Calculated properties

film of tetragonal HgI2(001) on hexagonal MoTe2(0001)
functional: r2SCAN+rVV10
separation work: 0.219 J/m2
minimum distance across the interface d_min: 3.90 Å
interface dipole: 0.0460 eV

film of MAX-phase Ti2GaN(0001) on tetragonal CdAs2(100)
functional: r2SCAN+rVV10
minimum distance across the interface d_min: 2.50 Å
interface dipole: 1.48 eV

film of B2 VTc(111) on cubic HfO2(111)
functional: r2SCAN+rVV10
remark: this method failed a lab check: work of separation
separation work: 1.88 J/m2

R-3m RbTbSe2(0001) on R-3c Al2O3(0001), fit 2
functional: r2SCAN+rVV10
separation work: 0.435 J/m2
minimum distance across the interface d_min: 2.71 Å
interface dipole: -1.37 eV

tetragonal AlInAs2(100) [zincblende (110)]/zinc-blende ZnTe(100) heterostructure, coincidence cell 2
functional: r2SCAN+rVV10 with HSE06 band edges
valence-band edge of AlInAs2 above that of ZnTe: -0.167 eV
conduction-band edge of AlInAs2 above that of ZnTe: -0.803 eV

film of fcc Ag(111) on orthorhombic GeS(100)
functional: r2SCAN+rVV10 with HSE06 band edges
remark: this method failed a lab check: a barrier's change between two metals on one substrate
n-type SBH: 0.731 eV
p-type SBH: 0.958 eV

trigonal La2O3(01-11)/hexagonal CaIn2P2(0001) heterostructure, coincidence cell 2
functional: r2SCAN+rVV10 with HSE06 band edges
valence-band edge of La2O3 above that of CaIn2P2: -3.16 eV
conduction-band edge of La2O3 above that of CaIn2P2: 0.977 eV

film of hexagonal V2AlC(0001) on hexagonal Zn(0001)
functional: r2SCAN+rVV10
separation work: 3.30 J/m2
minimum distance across the interface d_min: 2.49 Å
ΔΦ (V2AlC relative to Zn): 0.527 eV

rhombohedral MoS2(0001)/tetragonal Cu2HgSiTe4(103) heterostructure
functional: r2SCAN+rVV10 with HSE06 band edges
valence-band edge of MoS2 above that of Cu2HgSiTe4: -0.733 eV
conduction-band edge of MoS2 above that of Cu2HgSiTe4: -0.0155 eV

film of tetragonal Zr2Ni(110) on fcc Cu(111), coincidence cell 2
functional: r2SCAN+rVV10
separation work: 3.70 J/m2
minimum distance across the interface d_min: 2.76 Å
ΔΦ (Zr2Ni relative to Cu): -1.47 eV

interface between Pb(111) and HfO2(101) (tetragonal zirconia structure)
functional: r2SCAN+rVV10
interface spacing: 2.75 Å

film of cubic Cu3Au(111) on tetragonal TeO2(100)
functional: r2SCAN+rVV10
remark: this method failed a lab check: work of separation
separation work: 0.540 J/m2

film of trigonal PtSe2(0001) on monoclinic Cu2GeS3(010)
functional: r2SCAN+rVV10
minimum distance across the interface d_min: 3.20 Å
interface dipole: -0.00416 eV

rock-salt LiI(111)/rhombohedral Y6WO12(10-11) heterostructure, coincidence cell 2
functional: r2SCAN+rVV10 with HSE06 band edges
valence-band edge of LiI above that of Y6WO12: 0.864 eV
conduction-band edge of LiI above that of Y6WO12: 1.41 eV

C2/m SrBi2O4(100) on R-3m RbNdS2(10-14)
functional: r2SCAN+rVV10 with HSE06 band edges
remark: 4f levels left out
valence-band edge of SrBi2O4 above that of RbNdS2: -0.376 eV
conduction-band edge of SrBi2O4 above that of RbNdS2: 0.0823 eV

Sr0.5Ca0.5Zr0.75Hf0.25O3–PbTiO3 heterointerface, coherently strained to (001)-oriented YSc0.25In0.75O3
functional: a dielectric-dependent hybrid+SOC
remark: this method failed a lab check: barrier for electrons
conduction-band edge of PbTiO3 above that of Sr0.5Ca0.5Zr0.75Hf0.25O3: -2.13 eV